With DFT (r2SCAN), we obtain for Sr$_{3}$MgCu$_{3}$ (Cmcm) an E$_{f}$ of -0.02 eV atom⁻¹.
Calculations on Sc4Ru3Ge (R-3m) with DFT (r2SCAN) yield an E$_{f}$ of -0.68 eV atom⁻¹.
Calculations on SrLa$_{2}$Ag$_{2}$ (P4/mbm) with DFT (r2SCAN) yield an E$_{f}$ of -0.15 eV atom⁻¹.
With DFT (r2SCAN), we obtain for Pd$_{8}$Bi$_{2}$Se (Immm) an E$_{f}$ of -0.19 eV atom⁻¹.
With DFT (r2SCAN), we obtain for VNiRuPt (Pmmm) an E$_{f}$ of -0.34 eV atom⁻¹.
With DFT (r2SCAN), we obtain for Y3Rh4Sn (R-3m) an E$_{f}$ of -0.82 eV atom⁻¹.
Calculations on ordered Mg$_{0.5}$Zn$_{1.5}$Cu (Cmcm) with DFT (r2SCAN) yield an E$_{f}$ of -0.05 eV atom⁻¹.
Calculations on BaPd$_{2}$Ga$_{2}$ (C2/c) with DFT (r2SCAN) yield an E$_{f}$ of -0.72 eV atom⁻¹.
Calculations on Ti$_{6}$Sn$_{2}$N (P$\bar{3}$m1) with DFT (r2SCAN) yield an E$_{f}$ of -0.77 eV atom⁻¹.
Calculations on Ni$_{4}$Pt$_{5}$Ag (P4/mmm) with DFT (r2SCAN) yield an E$_{f}$ of -0.11 eV atom⁻¹.
Calculations on LaAg$_{2}$PuO$_{2}$Se$_{2}$ (P4mm) with DFT (r2SCAN) yield an E$_{f}$ of -2.08 eV atom⁻¹.
Calculations on Co5Ir3 (C2/c) with DFT (r2SCAN) yield an E$_{f}$ of 0.03 eV atom⁻¹.
With r2SCAN+rVV10, we obtain for CrAt$_{3}$ (R$\bar{3}$) an E$_{f}$ of -0.41 eV atom⁻¹.
With DFT (r2SCAN), we obtain for ZrPtAgIn (F$\bar{4}$3m) an E$_{f}$ of -0.61 eV atom⁻¹.
Calculations on ZrNi$_{4}$ (C2/m) with DFT (r2SCAN) yield an E$_{f}$ of -0.36 eV atom⁻¹.
With DFT (r2SCAN), we obtain for TaCoSi (P2$_{1}$/m) an E$_{f}$ of -0.63 eV atom⁻¹.